First-principles data

reaction Pt(CH3)3(Cp)* → Pt(CH2)(CH3)2(Cp)* + H* on Pt(111) by optB88-vdW//rev-vdW-DF2 (remark: the same calculation in rev-vdW-DF2 missed its lab check) => activation barrier from the adsorbed reactant 0.81 eV, energy of the transition state relative to the gas-phase reactant -0.47 eV
reaction Ru(cymene)(chd)* → Ru(cymene)* + chd* on Ru(10-15) precovered with 0.6 cymene per nm², 1.69 nm² cell, chd: 1,3-cyclohexadiene, cymene: p-cymene by rev-vdW-DF2 (remark: this method missed its lab check on clean surfaces' barriers; an adsorbate's ring lies on the surface, and has nearly left its metal; it may split as it lands; the barrier may be far too high, as the path may not begin at the reactant's lowest pose; the layer rearranges into a higher form than its reference, and a lower one may exist; close to its periodic image, so may depend on the cell's size; the search may have missed a lower arrangement of the layer) => activation barrier from the adsorbed reactant 0.94 eV
AlH3(N(CH3)3)* dissociation to AlH3* and N(CH3)3* on an iridium (111) surface precovered with 6.8 Cl nm⁻², 1.03 nm² surface supercell by rev-vdW-DF2 (remark: this method missed its lab check on clean surfaces' barriers; an adsorbed state may be short-lived; it may split as it lands; only an estimate, as no saddle converged) => activation barrier from the adsorbed reactant 1.99 eV
reaction RhCl3* → RhCl2* + Cl* on Si-terminated MnP-type RhSi(011) (axes b < a < c) precovered with 7.6 CH3 per nm², 1.58 nm² surface supercell by rev-vdW-DF2 (remark: this method missed its lab check on clean surfaces' barriers; the layer rearranges into a higher form than its reference, and a lower one may exist; the search may have missed a lower arrangement of the layer) => activation barrier from the adsorbed reactant 0.33 eV, energy of the transition state relative to the gas-phase reactant -2.22 eV, energy of the transition state less that on the clean surface, both relative to the gas 2.19 eV
formation of Rh(CH2CHCH2)(CO)* and CO* from Rh(CH2CHCH2)(CO)2* on rhodium (111) precovered with NH at an areal density of 6.0 × 10¹⁴ cm⁻², 1.01 nm² surface supercell by rev-vdW-DF2 (remark: this method missed its lab check on clean surfaces' barriers; the layer rearranges into a higher form than its reference, and a lower one may exist) => activation barrier from the adsorbed reactant 0.14 eV, energy of the transition state relative to the gas-phase reactant -2.24 eV, energy of the transition state less that on the clean surface, both relative to the gas 0.77 eV
AlH2Cl(ads) → AlH2(ads) + Cl(ads) on Al/Cu-terminated θ-CuAl2(101) by optB88-vdW//rev-vdW-DF2 (remark: the same calculation in rev-vdW-DF2 missed its lab check) => activation barrier from the adsorbed reactant 0.19 eV, energy of the transition state relative to the gas-phase reactant -1.28 eV
reaction SiH3CH3* → CH3* + SiH3* on Ni/Si-terminated NiSi(111) precovered with 1.9 dmap per nm², 1.54 nm² cell, dmap: 1-dimethylamino-2-propoxide by optB88-vdW//rev-vdW-DF2 (remark: the same calculation in rev-vdW-DF2 missed its lab check on clean surfaces' barriers; an adsorbed state may be short-lived; the layer has a lower arrangement that the search missed; a lower path, on which other bonds change too, may exist) => activation barrier from the adsorbed reactant 1.93 eV
reaction AlH3(N(CH3)3)* → AlH3* + N(CH3)3* on Al-terminated D023-ZrAl3(110) by r2SCAN+rVV10//rev-vdW-DF2 (remark: the same calculation in rev-vdW-DF2 missed its lab check) => activation barrier from the adsorbed reactant 0.83 eV, energy of the transition state relative to the gas-phase reactant -1.09 eV
reaction Ni(Me-amd)2* → Ni(CH3NC(CH3)NCH2)(Me-amd)* + H* on Al/Ni-terminated NiAl(110) precovered with 2.4 Me-amd per nm², 1.64 nm² cell, Me-amd: N,N'-dimethylacetamidinate by rev-vdW-DF2 (remark: this method missed its lab check on clean surfaces' barriers; an adsorbed state may be short-lived) => activation barrier from the adsorbed reactant 1.20 eV
the reaction Si2H6* → 2 SiH3* on Si-terminated tetragonal MoSi2(112) precovered with 1.8 C6H6 per nm², 1.65 nm² cell by rev-vdW-DF2 (remark: this method missed its lab check on clean surfaces' barriers) => activation barrier from the adsorbed reactant 0.98 eV, energy of the transition state relative to the gas-phase reactant 0.47 eV
*CH2N → *HCN + *H on Ni2Al3(10-11) (Al-terminated) by optB88-vdW//rev-vdW-DF2 (remark: the same calculation in rev-vdW-DF2 missed its lab check) => activation barrier from the adsorbed reactant 1.22 eV
reaction SiCl* → Cl* + Si* on Si-terminated TaSi2(10-12) precovered with 11.8 Si per nm², 1.53 nm² surface supercell by r2SCAN+rVV10//rev-vdW-DF2 (remark: the same calculation in rev-vdW-DF2 missed its lab check on clean surfaces' barriers; the surface itself rearranges; the layer rearranges into a higher form than its reference, and a lower one may exist) => activation barrier from the adsorbed reactant 0.81 eV, reverse activation barrier from the separately adsorbed products 1.11 eV, energy of the transition state less that on the clean surface, both relative to the gas 0.19 eV
reaction H2* → 2 H* on Ni-terminated δ-Ni2Si(100) (axes b < a < c) precovered with 5.7 SiCl per nm², 1.05 nm² surface supercell by optB88-vdW//rev-vdW-DF2 (remark: the same calculation in rev-vdW-DF2 missed its lab check on clean surfaces' barriers) => activation barrier from the adsorbed reactant 0.26 eV, reverse activation barrier from the separately adsorbed products 0.32 eV, energy of the transition state relative to the gas-phase reactant -0.06 eV, energy of the transition state less that on the clean surface, both relative to the gas -0.02 eV
the reaction AlH3(N(CH3)3)* → AlH2(N(CH3)3)* + H* on Al/Ir-terminated IrAl(110) precovered with 6.8 Cl per nm², 1.02 nm² cell by r2SCAN+rVV10//rev-vdW-DF2 (remark: the same calculation in rev-vdW-DF2 missed its lab check on clean surfaces' barriers; it may split as it lands; the saddle has no imaginary mode on a rigid slab) => activation barrier from the adsorbed reactant 0.08 eV
reaction Co(acac)3* → Co(CH3C(O)CHC(CH2)O)(acac)2* + H* on Si-terminated CoSi2(111) precovered with 5.4 Cl per nm², 1.49 nm² cell, acac: acetylacetonate by rev-vdW-DF2 (remark: this method missed its lab check on clean surfaces' barriers) => activation barrier from the adsorbed reactant 0.94 eV, energy of the transition state less that on the clean surface, both relative to the gas -0.13 eV
the reaction Ru(chd)(CO)3* → Ru(chd)(CO)2* + CO* on Ru/Si-terminated CsCl-type RuSi(110), chd: 1,3-cyclohexadiene by optB88-vdW//rev-vdW-DF2 (remark: the same calculation in rev-vdW-DF2 missed its lab check) => activation barrier from the adsorbed reactant 0.35 eV, energy of the transition state relative to the gas-phase reactant -1.49 eV
the reaction Ti(N(CH3)2)3(Cp)* → Ti(N(CH3)2)2(Cp)* + N(CH3)2* on Si-terminated C54-TiSi2(111) precovered with 3.3 N(CH3)2 per nm², 1.82 nm² cell by r2SCAN+rVV10//rev-vdW-DF2 (remark: the same calculation in rev-vdW-DF2 missed its lab check on clean surfaces' barriers) => activation barrier from the adsorbed reactant 1.88 eV, energy of the transition state relative to the gas-phase reactant 1.13 eV
reaction Al(C2H5)2(acac)* → Al(C2H5)(acac)* + C2H5* on Al/Cu-terminated η2-CuAl(001) (axes b < c < a), acac: acetylacetonate by RPBE//rev-vdW-DF2 (remark: the saddle has no imaginary mode on a rigid slab) => activation barrier from the adsorbed reactant 0.76 eV, energy of the transition state relative to the gas-phase reactant 0.47 eV
reaction Pt(CH3)3(Cp)* → Pt(CH3)3* + (Cp)* on Si-terminated PtSi(011) (axes b < a < c) precovered with 3.8 N(CH3)2 per nm², 1.58 nm² surface supercell by optB88-vdW//rev-vdW-DF2 (remark: the same calculation in rev-vdW-DF2 missed its lab check on clean surfaces' barriers; DFT didn't follow the whole path) => activation barrier from the adsorbed reactant 1.23 eV, energy of the transition state relative to the gas-phase reactant 0.51 eV
elementary step cyclo[CH(SiCl3)CHCHCHCH]_ads → cyclo[CH(SiCl2)CHCHCHCH]_ads + Cl_ads at the Si-terminated Mo5Si3(110) surface by RPBE//rev-vdW-DF2 => activation barrier from the adsorbed reactant 1.32 eV, energy of the transition state relative to the gas-phase reactant 1.03 eV
splitting of COOH* into CO* + OH* on the mixed silicon/titanium-terminated Ti5Si3(0001) surface by r2SCAN+rVV10//rev-vdW-DF2 (remark: the same calculation in rev-vdW-DF2 missed its lab check; run without spin, with rev-vdW-DF2's change with spin added; the program warned about an electronic state) => activation barrier from the adsorbed reactant 0.10 eV
SiHF3* → SiF3* + H* elementary reaction on Si-terminated ZrSi2 ((021) facet, axes c < a < b) by optB88-vdW//rev-vdW-DF2 (remark: the same calculation in rev-vdW-DF2 missed its lab check) => activation barrier from the adsorbed reactant 0.29 eV, energy of the transition state relative to the gas-phase reactant 0.01 eV
the reaction Hf(Cp)* → Hf* + (Cp)* on Si-terminated HfSi(210) (axes b < c < a) by rev-vdW-DF2 (remark: this method missed its lab check; a much lower path may exist) => activation barrier from the adsorbed reactant 2.06 eV
decomposition of chemisorbed or physisorbed Hf(NH3)F4 to surface-bound Hf(NH3)F3 and F on Hf/N-terminated HfN(100) by r2SCAN+rVV10//rev-vdW-DF2 (remark: the same calculation in rev-vdW-DF2 missed its lab check) => activation barrier from the adsorbed reactant 1.24 eV
loss of one H atom from adsorbed HCHO to the Mo(110) surface, leaving HCO* and H*, at a fluorine precoverage of 10.7 atoms per nm², 1.12 nm² surface supercell by RPBE//rev-vdW-DF2 (remark: the layer rearranges into a higher form than its reference, and a lower one may exist; the layer has a lower arrangement that the search missed) => activation barrier from the adsorbed reactant 0.49 eV, reverse activation barrier from the separately adsorbed products 0.94 eV
reaction CH3* → CH2* + H* on Si-terminated Mo3Si(110) precovered with 7.4 CH3 per nm², 1.35 nm² surface supercell by RPBE//rev-vdW-DF2 (remark: the layer has a lower arrangement that the search missed; the barrier may be too high, as the path starts above the reactants' lowest state) => activation barrier from the adsorbed reactant 1.13 eV, energy of the transition state less that on the clean surface, both relative to the gas 1.30 eV
dissociation of adsorbed O2 into 2 O adatoms on Si-terminated tetragonal WSi2(112) at an initial O coverage of 12.9 nm⁻², 1.24 nm² surface supercell by optB88-vdW//rev-vdW-DF2 (remark: the same calculation in rev-vdW-DF2 missed its lab check on clean surfaces' barriers; the surface itself rearranges; the layer rearranges into a higher form than its reference, and a lower one may exist; it may split as it lands; may include a further rebuilding of the surface) => activation barrier from the adsorbed reactant 0.40 eV
splitting of surface-bound Al(CH3)2Cl into surface-bound Al(CH3)2 and Cl on the Al/Sc-terminated (111) face of Al3Sc already carrying 7.7 adsorbed bromine atoms per square nanometer, 1.16 nm² surface supercell by rev-vdW-DF2 (remark: this method missed its lab check on clean surfaces' barriers; the saddle has no imaginary mode on a rigid slab; the saddle is mainly another motion than the bond's breaking) => activation barrier from the adsorbed reactant 1.02 eV
SiH3CH3* → SiH2CH3* + H* on NbSi2(10-12), Si-terminated, 7.8 CH3 nm⁻² precoverage, 1.53 nm² surface supercell by rev-vdW-DF2 (remark: this method missed its lab check on clean surfaces' barriers; the surface itself rearranges; the barrier may be far too high, as the path may not begin at the reactant's lowest pose; the layer rearranges into a higher form than its reference, and a lower one may exist; may include a further rebuilding of the surface) => activation barrier from the adsorbed reactant 0.34 eV
the reaction Si3H8* → SiH3SiH2SiH2* + H* on Co/Si-terminated CoSi(100) precovered with 1.9 (EtCp) per nm², 1.56 nm² cell by rev-vdW-DF2 (remark: this method missed its lab check on clean surfaces' barriers; it may split as it lands; the barrier may be too low, as DFT didn't follow the whole path) => activation barrier from the adsorbed reactant 0.48 eV
Al(CH3CH(CH2)CH3)2(EtCp)(a) → Al(CH3CH(CH2)CH3)(EtCp)(a) + CH3CH(CH2)CH3(a) on aluminum-terminated RuAl(100) by optB88-vdW//rev-vdW-DF2 (remark: the same calculation in rev-vdW-DF2 missed its lab check; an adsorbate's ring lies on the surface, and has nearly left its metal) => activation barrier from the adsorbed reactant 0.48 eV